r2SCAN+rVV10 gives amorphous 68.2ZnO-13.6In2O3-18.2WO3 (mol%) (remark: a learned potential made the glass) a harmonic phonon specific heat at 100 K of 0.190 J g⁻¹ K⁻¹, a harmonic phonon specific heat at 150 K of 0.268 J g⁻¹ K⁻¹, a harmonic phonon specific heat at 200 K of 0.326 J g⁻¹ K⁻¹, a harmonic phonon specific heat at 250 K of 0.369 J g⁻¹ K⁻¹, a harmonic phonon specific heat at room temperature of 0.400 J g⁻¹ K⁻¹ and a harmonic phonon specific heat at 400 K of 0.439 J g⁻¹ K⁻¹.
r2SCAN+rVV10 predicts that a-Si25Te50Se25 (remark: a learned potential made the glass) has a harmonic phonon specific heat at 500 K of 0.267 J g⁻¹ K⁻¹ and a harmonic phonon specific heat at 600 K of 0.270 J g⁻¹ K⁻¹.
r2SCAN gives amorphous Co65B25Fe5P5 (remark: a learned potential made the glass) a harmonic phonon specific heat at 500 K of 0.514 J g⁻¹ K⁻¹ and a harmonic phonon specific heat at 600 K of 0.524 J g⁻¹ K⁻¹.
r2SCAN+rVV10 gives a-Si0.62Al0.27Ca0.11O0.933N0.548 (remark: a learned potential made the glass) a harmonic phonon specific heat at 100 K of 0.224 J g⁻¹ K⁻¹, a harmonic phonon specific heat at 150 K of 0.380 J g⁻¹ K⁻¹, a harmonic phonon specific heat at 200 K of 0.516 J g⁻¹ K⁻¹, a harmonic phonon specific heat at 250 K of 0.631 J g⁻¹ K⁻¹, a harmonic phonon specific heat at room temperature of 0.726 J g⁻¹ K⁻¹ and a harmonic phonon specific heat at 400 K of 0.866 J g⁻¹ K⁻¹.
r2SCAN+rVV10 gives amorphous H46Si30N14O10 at 1.978 g/cm³ (remark: a learned potential made the glass) a harmonic phonon specific heat at 100 K of 0.315 J g⁻¹ K⁻¹, a harmonic phonon specific heat at 150 K of 0.485 J g⁻¹ K⁻¹, a harmonic phonon specific heat at 200 K of 0.644 J g⁻¹ K⁻¹, a harmonic phonon specific heat at 250 K of 0.795 J g⁻¹ K⁻¹, a harmonic phonon specific heat at room temperature of 0.931 J g⁻¹ K⁻¹ and a harmonic phonon specific heat at 400 K of 1.15 J g⁻¹ K⁻¹.
r2SCAN+rVV10 predicts that a-As19Si18Se45Te18 (remark: a learned potential made the glass) has a harmonic phonon specific heat at 500 K of 0.311 J g⁻¹ K⁻¹ and a harmonic phonon specific heat at 600 K of 0.314 J g⁻¹ K⁻¹.
r2SCAN+rVV10 gives amorphous 48.3Al2O3-18.3Sc2O3-33.3SiO2 (mol%) (remark: a learned potential made the glass) a harmonic phonon specific heat at 500 K of 0.950 J g⁻¹ K⁻¹ and a harmonic phonon specific heat at 600 K of 1.00 J g⁻¹ K⁻¹.
r2SCAN predicts that Co53Fe27B12Si8 metallic glass (remark: a learned potential made the glass) has a harmonic phonon specific heat at 100 K of 0.235 J g⁻¹ K⁻¹, a harmonic phonon specific heat at 150 K of 0.331 J g⁻¹ K⁻¹, a harmonic phonon specific heat at 200 K of 0.386 J g⁻¹ K⁻¹, a harmonic phonon specific heat at 250 K of 0.419 J g⁻¹ K⁻¹, a harmonic phonon specific heat at room temperature of 0.440 J g⁻¹ K⁻¹ and a harmonic phonon specific heat at 400 K of 0.464 J g⁻¹ K⁻¹.
r2SCAN predicts that Zr61Si39 metallic glass (remark: a learned potential made the glass) has a harmonic phonon specific heat at 500 K of 0.362 J g⁻¹ K⁻¹ and a harmonic phonon specific heat at 600 K of 0.365 J g⁻¹ K⁻¹.
r2SCAN+rVV10 predicts that amorphous In59Sn41 oxide (remark: a learned potential made the glass) has a harmonic phonon specific heat at 100 K of 0.160 J g⁻¹ K⁻¹, a harmonic phonon specific heat at 150 K of 0.235 J g⁻¹ K⁻¹, a harmonic phonon specific heat at 200 K of 0.292 J g⁻¹ K⁻¹, a harmonic phonon specific heat at 250 K of 0.334 J g⁻¹ K⁻¹, a harmonic phonon specific heat at room temperature of 0.365 J g⁻¹ K⁻¹ and a harmonic phonon specific heat at 400 K of 0.403 J g⁻¹ K⁻¹.
r2SCAN+rVV10 predicts that a-Si0.63Al0.28B0.09O0.965N0.567 (remark: a learned potential made the glass) has a harmonic phonon specific heat at 500 K of 0.994 J g⁻¹ K⁻¹ and a harmonic phonon specific heat at 600 K of 1.06 J g⁻¹ K⁻¹.
r2SCAN+rVV10 predicts that a-As31Ge13Se56 (remark: a learned potential made the glass) has a harmonic phonon specific heat at 500 K of 0.318 J g⁻¹ K⁻¹ and a harmonic phonon specific heat at 600 K of 0.320 J g⁻¹ K⁻¹.